Simulation summary

Within DFT (r2SCAN), an extra Ca atom in organosilicate glass (SiCOH) with CH2 as a quarter of its bridges (charge +2, mean over cells' lowest sites) (remark: this method missed its lab check; the glass is a bond-switching model) is found to have a d_NN of Ca of 2.39 Å.
an excess Ca atom in a SiC:H dielectric with 42% H (net charge 0, mean of per-cell minimum-energy sites) was studied in DFT (r2SCAN) (remark: this method missed its lab check; the glass is a bond-switching model), where its d_NN of Ca equals 2.25 Å.
an extra Ca atom in amorphous Al2O3 (charge +2, mean over cells' lowest sites) was studied in DFT (r2SCAN) (remark: this method missed its lab check; a learned potential made the glass), where its d_NN of Ca equals 2.24 Å.
an extra Ca atom in fluorosilicate glass (SiOF) with 7% F (net charge +1, mean of per-cell minimum-energy sites) was studied in DFT (r2SCAN) (remark: this method missed its lab check; the glass is a bond-switching model; charge or spin leaves the guest in some cells), where its d_NN of Ca equals 2.34 Å.
Within DFT (r2SCAN), an extra Ca atom in organosilicate glass (SiCOH) with one methyl group to three Si (net charge 0, mean of per-cell minimum-energy sites) (remark: this method missed its lab check; the glass is a bond-switching model) is found to have a d_NN of Ca of 2.11 Å.